Calculated properties

According to r²SCAN+rVV10, a (100)-oriented surface of Bi2OSe2 [C2/m, #12] has a valence band maximum below the vacuum level of 5.29 eV.
According to r²SCAN+rVV10, SnPb2SrTe4 [P4/mmm, #123] has a ΔE_f of -0.81 eV per atom.
At the r²SCAN level, TiCrLaCaO6 [Pc, #7] shows a ΔE_f of -3.33 eV per atom.
At the Ziman's formula (on r²SCAN's electron-phonon coupling, with PBEsol's spin-orbit correction) level, ScPtGe [Pnma] shows a relative increase in electron-phonon resistivity with temperature at 300 K in r²SCAN (spin-orbit correction included, if any) of 0.356 % per K.
According to r²SCAN, a (103)-oriented surface of Tl4LaBa3 [P4/mmm, #123] has a work function of 2.80 eV.
According to r²SCAN+U, V3Ti3Mn2Li4O16 [P1, #1] has a ΔE_f of -2.66 eV per atom.
According to r²SCAN+rVV10, the (021) surface of K2ThS3 [C2/m] has a specific surface energy of 0.59 J/m2.
At the r²SCAN level, a (110)-oriented surface of HgRb2AsBr6 [Fm-3m, #225] shows a work function of 5.06 eV.
At the r²SCAN level, Ac2S3 [R-3c] shows a net magnetization of 0.00 μB/atom.
At the r²SCAN+DMFT at 600 K with a fixed double counting, paramagnetic, from the conductivity under 0.5 eV level, Co5MnHf2B2 [P4/mbm, #127] shows a DMFT plasma frequency from the optical conductivity below 0.5 eV of 3.40 eV.
At the r²SCAN+rVV10 level, Ga6SnTe10 [C2] shows a volumetric mass density of 5.58 g/cc, a decomposition energy ΔE_d (compound minus competing phases) of -5 meV per atom and an atomisation energy per atom of 3.12 eV per atom. Experiment gives Ga6SnTe10 (rhombohedral, R32) a density of 5.684 g/cm³ (X-ray diffraction).
According to HSE, Al6Ge5 [R-3c, #167] has an electron Fermi-surface complexity factor calculated with the HSE06 hybrid functional of 12.5, a HSE06 electron effective mass along the lightest direction of 0.24 m_e, a HSE06 electron effective mass along the heaviest direction of 0.29 m_e, a minimum vertical separation between the two lowest conduction bands near the CBM (HSE06) of 0.17 eV, an assured electron complexity factor (HSE06) of 12.5 and an assured DOS mass m_d* for electrons from HSE06 of 1.35 m_e.
According to HSE06+D3, zircon-type lutetium vanadate [I4_1/amd, #141] has a net magnetization of 0.00 μB/atom.
According to r²SCANh, ordered Mg0.6Hg0.4Se [C2, #5] has a static ε_r of 10.8.
At the a model fitted to full electron-phonon transport (PBEsol, on bands fitted to HSE06's) level, ZnTbSbO [P4/nmm, #129] shows a maximum power factor S²σ with electrons as carriers of 7.3 μW/(cm K²).
According to r²SCAN+rVV10, Y2CuSe [Cmcm] has a ΔE_f of -1.15 eV per atom.
At the r²SCAN+U level, weberite-type calcium pyroantimonate shows a ΔE_f of -2.45 eV per atom.
At the PBEsol, with the gap widened to HSE06's level, SnBaLi2Te4 [I-42m, #121] shows an electronic dielectric constant with a scissor shift to the HSE06 band gap of 6.5 and a static relative permittivity ε_r with the bandgap opened to match HSE06 of 11.2.
At the r²SCAN level, ScCuSe2 [R3m, #160] shows a volumetric mass density of 5.19 g/cc, a decomposition energy ΔE_d (compound minus competing phases) of 15 meV per atom and an atomisation energy per atom of 4.52 eV per atom. When ScCuSe2 (trigonal, P-3) is measured, the density is 5.39 g/cm³ (X-ray).
According to r²SCAN+U, W4Gd2O15 [P2_1/c, #14] has a MFP above which phonons contribute half of κ_L at 300 K from the Boltzmann transport equation with r²SCAN+U of 17.2 nm and a four-phonon contribution to the total scattering rate of heat-carrying phonons at 300 K (BTE, r2SCAN+U) of 30.7 %.
At the r²SCAN+U level, CaNi3(CO3)4 [R32] shows a bulk modulus K of 129 GPa.
According to r²SCAN, Zr3HfO [Pm-3m, #221] has a net magnetization of 0.00 μB/atom.
According to r²SCAN, a (1-10)-oriented surface of Mo4Gd2O15 [P-1, #2] has a valence band maximum below the vacuum level of 6.97 eV.
According to strained cells' stresses (r²SCAN+rVV10), AlMg2AgTe4 [I-42m, #121] has a longitudinal (P-wave) modulus fed into AMSET of 63 GPa.
At the r²SCAN+rVV10 level, Cd2CsBr5 [P2_1/m, #11] shows a volumetric mass density of 4.84 g/cc, a decomposition energy ΔE_d (compound minus competing phases) of 76 meV per atom and an atomisation energy per atom of 2.61 eV per atom.
According to r²SCAN+U, W3Hg2O8 [P6_3mc, #186] has a volumetric mass density of 10.70 g/cc and a decomposition energy ΔE_d (compound minus competing phases) of 380 meV per atom.
According to r²SCAN, cubic Laves phase Pd2Sr [Fd-3m, #227] has a shear modulus of 35 GPa and a modulus of elasticity of 93 GPa.
At the r²SCAN level, orthorhombic strontium tin oxide [Pnma, #62] shows a m*_DOS,e of 0.36 m_e, a hole density-of-states effective mass of 3.76 m_e, a minimum energy separation to the next conduction band for states near the CBM of 2.88 eV, a minimum directional electron effective mass of 0.33 m_e, a maximum directional electron effective mass of 0.40 m_e and a splitting between the spin-up and spin-down conduction band minima of 0.00 eV.
According to r²SCAN+rVV10, a (001)-oriented surface of Y5CSe4 [I4/m, #87] has a work function of 2.55 eV.
According to r²SCAN, ordered Mg0.2Cd0.8O [P-6m2, #187] has a V/N of 14.6 A^3/atom.
According to r²SCAN, CrMnLi2O4 [C2/m, #12] has a shear modulus of 68 GPa and a modulus of elasticity of 170 GPa.
According to r²SCAN, Co3Ge2Si [P1] has a V/N of 11.5 A^3/atom.